Computed values

r2SCAN-D4//ωB97X-D3(BJ) predicts that the gas-phase dissociative ionization e⁻ + SiI(NMe2)3 → SiI(NMe2)2⁺ + NMe2 + 2 e⁻ (remark: not checked against measurements) has a minimum energy thermochemically required for the reaction at 0 K of 9.56 eV.
ωB97M-V//ωB97X-D3(BJ) predicts that the gas-phase dissociation TiF3Cl⁻ → TiF3 + Cl⁻ (remark: not checked against measurements) has a dissociation energy (T = 0 K) of 2.53 eV.
DFT (PBEsol) gives Au₃Ca₅ (#140) (relaxed using the r2SCAN functional) a product of bulk resistivity and electron mean free path for current along a, with constant mean free path of 22.6 ×10⁻¹⁶ Ω m², a (ρ₀λ)_c, constant mean free path of 27.1 ×10⁻¹⁶ Ω m² and a ρλ product (constant mean free path, from the direction-averaged conductivity) of 24.0 ×10⁻¹⁶ Ω m².
HSE06 hybrid DFT predicts that Ge on Ga's site next to a vacancy of Ga in β-Ga2O3 (C2/m) (charge 0, spin 1, on the Ga site with 4 O at a mean 1.84 Å and the Ga site with 4 O at a mean 1.84 Å, about C2h symmetry, nucleus: O with 4 Ga at 1.88 to 2.10 Å, 2.74 Å from the atom with the most spin, mean of 4 alike) has a ¹⁷O HFC principal value A_ii (lowest in magnitude) of 0.16 MHz, an intermediate-magnitude principal value of the ¹⁷O hyperfine tensor of 0.18 MHz, a largest-magnitude principal value of the ¹⁷O hyperfine tensor of -6.87 MHz and a core-polarization contribution to the ¹⁷O isotropic hyperfine coupling constant of 1.82 MHz.
r2SCAN meta-GGA predicts that polar orthorhombic (Pca21) Hf0.5Zr0.5O2 with Ce on 6.25% of the cation sites ((001) film at -3% biaxial strain, one quasi-random Hf15Zr15Ce2O64 cell, uniform polarization reversal with the polar and spacer layers swapping roles) (remark: not checked against measurements) has a polarization switching barrier of 53.3 meV per formula unit, an energy difference between the reversed and initial states at fixed dopant positions of -0.7 meV per formula unit and a spontaneous polarisation along c, taken as half the switched charge of 59.1 μC/cm².
HSE06-D3(BJ)//r2SCAN+rVV10 with a ωB97M-V cluster correction gives the etch step (*O)SiF3 + H2O(g) → *OH + SiF3(OH)(g) (H2O breaking the last Si-O back bond) on α-cristobalite SiO2(101) with 4.9 single silanols per nm² (1.63 nm² cell) (remark: r2SCAN+rVV10 missed its lab check on barriers) a forward barrier from the adsorbed state of 1.36 eV, a saddle-point energy relative to the separated-reactant asymptote of 0.81 eV and a reverse barrier from the adsorbed products of 1.11 eV.
DD-r2SCAN predicts that Si-vacancy-assisted migration of Si-site As in 4H-carborundum (path: the lowest for long-range travel within one plane, charge -2) (remark: a rival form or path lies close; the supercell may bias an open shell's anisotropy; not checked against measurements) has a lowest principal value of the elastic dipole difference, saddle point minus orientation-averaged ground state (positive = expansive) of -15.4 eV, an intermediate principal value of the saddle-point elastic dipole tensor relative to the orientation-averaged ground state (positive = expansive) of -5.6 eV and a max. principal value of the migration dipole tensor, transition state minus orientational average of the ground state (> 0 for expansion) of 12.6 eV.
HSE06 hybrid DFT gives the point defect F(O) in HfZrO₄ (hafnium zirconate) (#7) (polar orthorhombic phase, Hf and Zr in alternate (001) planes, charge 0, spin 1/2, on the O site with 1 Hf and 2 Zr at a mean 2.11 Å, about C1 symmetry, nucleus: Hf with 7 O at 2.04 to 2.27 Å, 3.49 Å from the atom with the most spin) (remark: hardly checked against measurements for such a metal; the isotropic part lacks core polarization) an isotropic component of the ¹⁷⁷Hf hyperfine tensor of 7.11 MHz and an axial part (A∥ − A_iso)/2 of the ¹⁷⁷Hf hyperfine tensor of -0.36 MHz.
rev-vdW-DF2 gives Si-terminated C49-TiSi₂(021) (unit cell with a < c < b) with an adsorbed layer of SiCl (slab cell with a surface area of 1.36 nm²) a work function Φ at 8.8 nm⁻² of 5.41 eV, a Bader net charge per adsorbed species (mean) at 8.8/nm² of -0.16 e, a work function Φ at 11.1 nm⁻² of 5.74 eV and a Bader net charge per adsorbed species (mean) at 11.1/nm² of -0.06 e.
scalar-relativistic Hartree-Fock gives a single gas-phase pair of neutral He and Sb atoms (state: lowest found, energy reference: free atoms) (remark: not checked against measurements) an interaction energy at a separation of 0.35 Å of 617.2 eV, an interaction energy at a separation of 0.4 Å of 438.7 eV, an interaction energy at a separation of 0.45 Å of 321.7 eV, an interaction energy at a separation of 0.5 Å of 242.8 eV, an interaction energy at a separation of 0.6 Å of 147.8 eV and an interaction energy at a separation of 0.7 Å of 93.90 eV.
transition-state theory on optB88-vdW//r2SCAN+rVV10 gives the reaction MoCl5 → MoCl4* + Cl* (with one of the surface's O pulled off it and onto the Mo) on amorphous TiO2 with 4.1 OH per nm² (1.46 nm² cell, gas at 10 Pa) (remark: r2SCAN+rVV10 missed its lab check on sticking probabilities; a higher saddle may lie on the way; includes a surface proton's move; one patch of a glass that a learned potential made; other bonds change too) an Arrhenius E_a of the reaction from the adsorbed state at 250 °C of 0.10 eV, a log k (base 10, k in s⁻¹) for the surface reaction from the adsorbed state at 250 °C of 11.7 and a log10 of the forward rate per site in s⁻¹ at 250 °C, ignoring the reverse reaction of 4.1.
PBE0-D3(BJ)/SMD//B3LYP-D4 predicts that the aqueous-phase oxidation, with HO₂⁻ as the oxidant, of the silicon–germanium bond in the Si(OSiH₃)₃-GeH₃ cluster used to model SiGe under its native oxide (with 3 extra water molecules treated explicitly, 1 mol L⁻¹ etchant, oxidation via a multistep mechanism) (remark: this method missed its lab check) has a ΔG_RC relative to isolated reactants (T = 25 °C) of 23.6 kJ mol⁻¹, a relative Gibbs energy of the intermediate adduct (25 °C, separated reactants taken as zero) of 0.7 kJ mol⁻¹, a ΔG(TS2) vs. separated reactants (Ge–O forming, Si–Ge and O–O breaking, H transfer, 25 °C) of 26.6 kJ mol⁻¹ and a ΔG of the product complex vs. separated reactants (25 °C) of -457.1 kJ mol⁻¹.
ωB97M-V//r2SCAN+rVV10 with a CCSD(T) cluster correction gives the reaction Cl* + H* → HCl(g) (recombinative desorption) with one atom from each of two neighbouring top atoms that aren't dimerised (SiH-Cl and SiH-H) on 2×1-reconstructed Si(001), otherwise H-terminated (in-plane supercell area 2.36 nm²) (remark: not checked against measurements) a reaction energy with products at infinite separation of 0.94 eV, a ΔE(ads. products), pre-desorption reaction energy of 0.79 eV and a desorption energy E_des (gaseous product) of 0.14 eV.
CCSD(T)//ωB97X-D3(BJ) predicts that the gas-phase dissociative ionization e⁻ + ScCl2(NHMe) → ScCl2 + NHMe⁺ (rearranged) + 2 e⁻ (remark: not checked against measurements) has a minimum energy thermochemically required for the reaction at 0 K of 10.45 eV.
RPBE ΔSCF on r2SCAN+rVV10 geometries predicts that an F atom (bonded to 3 Cu of the surface; one of 2 alike) of reacted NF3 (split into FN (on Cu) and 2 × F (on Cu)) on adsorbate-free Cu (111) facet (adsorbed at an areal density of 1.14/nm²) (remark: its lab check passed, but had no case like this; other products may be lower) has a F 1s core-level binding energy relative to E_F (calibrated against one experimental peak) of 683.01 eV.
r2SCAN+rVV10 on rescaled rev-vdW-DF2 geometries predicts that Pt in place of one Ta atom 4.2 Å below the Si-terminated TaSi2(10-12) surface (remark: the same calculation in rev-vdW-DF2 missed its lab check on pure metals) has a substitution energy of Pt for Ta relative to bulk Pt and bulk Ta of 1.83 eV.
r2SCAN+rVV10 predicts that the removal of one surface atom as AlF3(g) on α-Al₂O₃(0001) following HF adsorption on the bare surface to θ = 7.3 nm⁻² (1.37 nm² slab cell) (remark: not checked against measurements; a rebuilt layer, which a real surface needn't reach; an upper bound) has a removal energy of the most easily removed site found, with surface species providing any ligands of 4.58 eV.
r2SCAN meta-GGA predicts that a Zn atom (bonded to 5 O; 3.85 Å from the defect) at interstitial H (charge +1; as a hydroxyl; nearest metals In at 2.6 Å, In at 2.7 Å, Zn at 2.8 Å, Zn at 3.0 Å and In at 3.1 Å) in low-density non-crystalline InGaZnO₄ (mass density 5.53 g/cm³) (remark: not checked against measurements; a learned potential made the glass; without the cell's charged background, about 0.2 eV higher per unit of positive charge; with the core hole its sign may differ) has a Zn 1s BE shift (initial state only) vs. mean Zn BE of the defect-free film of -0.24 eV and an initial-state Zn 1s core-level binding energy shift relative to the same atom in the defect-free structure of 0.00 eV.
r2SCAN meta-GGA predicts that Si-site B at the commensurate tetragonal WSi₂(110)/TiN(111) heterointerface, N-terminated on the TiN side (solute replacing Si, d = 1.5 Å from the interface plane, solute density 1/0.71 nm⁻², coincidence cell 4:9, twist 0.2°, ε(TiN) = 1.2%, 0.4%) (remark: not checked against measurements; an idealized interface, with no sites tried inside the TiN) has a solute binding energy relative to a substitutional site in bulk WSi₂, negative if bound of 0.00 eV.
RPBE//r2SCAN+rVV10 gives the etch step (*Ge)2GeBr2 + HBr(g) → (*Ge)GeBr3 + *GeH (HBr breaking the Ge-Ge back bond; once the site has reacted with 1 Br2) on Ge(111):Br with one Br per top Ge (1.25 nm² slab cell) (remark: r2SCAN+rVV10 missed its lab check on barriers; a barrierless path may exist; a higher saddle may lie on the way; an adsorbed atom starts beneath the surface; includes the strain of a crowded layer; other bonds change too; the saddle covers only a later part of the step; the saddle covers only part of the step) an energy barrier for the back reaction of 1.08 eV.
RPBE//rev-vdW-DF2 predicts that the reaction MoCl5* → MoCl4* + Cl* on Mo(110) precovered with 8.0 Cl per nm² (1.12 nm² cell) (remark: the layer rearranges into a higher form than its reference, and a lower one may exist; an adsorbed state may be short-lived; the barrier may be too high, as the path starts above the reactants' lowest state; the barrier may be too low, as DFT didn't follow the whole path; the top lies below the separated reactants or products) has an E_TS − E(separately adsorbed products) of -0.55 eV.
r2SCAN+rVV10//rev-vdW-DF2 predicts that the reaction AlCpI2* → AlCpI* + I* on Al-terminated Al3Ti(110) (remark: the same calculation in rev-vdW-DF2 missed its lab check; no saddle was found on the path; the top lies below the separated reactants or products) has an energy of the highest point on the proposed path relative to the adsorbed reactant of 0.00 eV and a peak energy of the proposed reaction pathway with respect to the gaseous reactant of -2.35 eV.
B2GP-PLYP-D3(BJ)//ωB97X-D3(BJ) gives the gas-phase dissociative ionization e⁻ + Ta(NtBu)(NEtMe) → Ta(NtBu)⁺ + NEtMe + 2 e⁻ (remark: not checked against measurements; a ground state's spin is unsure) a minimum energy thermochemically required for the reaction at 0 K of 10.63 eV.
r2SCAN on HSE06 geometries gives Vac(N)-O(N) in Si₂N₂O (disilicon dinitride oxide) (#36) (-1 charge state, S = 1/2, symmetry close to C1) a total spin-up minus spin-down population of the N atoms of 0.20 electrons, a total spin-up minus spin-down population of the O atoms of 0.11 electrons and a total spin-up minus spin-down population of the Si atoms of 0.69 electrons.